{"compound": "hexagonal RhNiY", "space_group": "#187", "method": "PBEsol", "formation energy per atom [eV per atom]": -0.49}
{"compound": "tetragonal Zr2HfYN", "space_group": "#123", "method": "PET-MAD-S 1.6 (machine-learned potential)", "formation energy per atom [eV per atom]": -0.65}